DFT results

| crystal | symmetry | theory | CBM effective mass [m_e] |
|---|---|---|---|
| norsethite BaMg(CO$_3$)$_2$ | R$\bar{3}$c, no. 167 | r2SCAN | 1.00 |